DFT results

crystal & system & theory & highest Hirshfeld spin population on one methyl ligand & Hirshfeld spin population on the dimethyl sulfide ligand \\
\hline
gaseous BMe3(SMe2)⁺ & doublet, cation of: (dimethyl sulfide)trimethylboron & ωB97X-D3(BJ) & 0.67 & 0.04 \\